| Crystal | System | Theory | Remark | Peak absorption cross section at the oxygen K edge (1st peak out of 3) [Mb] | O K-edge XAS intensity at the top of peak 2 of 3 (as a cross section) [Mb] | O K-edge absorption cross section at the 3rd of 3 peaks [Mb] |
|---|---|---|---|---|---|---|
| a-InGaZnO₄ at a low density of 5.24 g/cm³ | O atom (neighbours Ga at 1.92 Å (which has 4 O), Ga at 1.94 Å (4 O), Zn at 2.00 Å (3 O), Zn at 2.34 Å (4 O); 2.68 Å from the defect) at an O vacancy (charge 0; the missing O was bonded to 2 In and 2 Zn; nearest metals In at 1.7 Å, Zn at 1.9 Å, In at 2.1 Å, Zn at 2.1 Å and Ga at 3.4 Å), 1 eV smearing, energy calibration from the experimental ZnO peak position | r²SCAN with half a core hole | not checked against measurements; a learned potential made the glass | 1.37 | 0.82 | 0.74 |